DFT results

| Crystal | Theory | Remark | Result |
|---|---|---|---|
| amorphous SiO2 with a surface fluorine density of 4.1 nm⁻² | r2SCAN on r2SCAN+rVV10 geometries | one small patch, and a learned potential made the glass; the surface is metastable, as it has a lower form | ε_∞,zz at the centre of a thin slab (z along the slab normal) 2.3 |
| AlN(0001) surface with three F atoms per four surface Al atoms | r2SCAN on r2SCAN+rVV10 geometries | the slab has an unscreened polarization field | ε_∞,zz at the centre of a thin slab (z along the slab normal) 4.3 |
| amorphous indium gallium zinc oxide with In:Ga:Zn = 5:1:3 | DD-PBE0 | a learned potential made the glass | high-frequency dielectric constant 3.92 |
| amorphous indium gallium zinc oxide with In:Ga:Zn = 2:1:2 | DD-PBE0 | a learned potential made the glass | high-frequency dielectric constant 3.77 |
| amorphous InZnO_x with In/Zn = 1/2 (atomic ratio) | DD-PBE0 | a learned potential made the glass | high-frequency dielectric constant 4.01 |
| Si(111) surface with each topmost Si atom capped by one OH | r2SCAN on r2SCAN+rVV10 geometries | an idealized termination | ε_∞,zz at the centre of a thin slab (z along the slab normal) 10.9 |
| amorphous GaZnO_x with Ga/Zn = 1/1 (atomic ratio) | r2SCAN | a learned potential made the glass | high-frequency dielectric constant 3.67; density 5.17 g/cm³ |
| amorphous indium gallium zinc oxide with In:Ga:Zn = 2:2:1 | r2SCAN | a learned potential made the glass | high-frequency dielectric constant 3.99; density 5.88 g/cm³ |
| amorphous InZnO_x with In/Zn = 1/1 (atomic ratio) | DD-PBE0 | a learned potential made the glass | high-frequency dielectric constant 4.03 |
| β-Si3N4(0001) with 6.0 Si-H and 6.0 NH per nm² | r2SCAN on r2SCAN+rVV10 geometries | - | ε_∞,zz at the centre of a thin slab (z along the slab normal) 4.1 |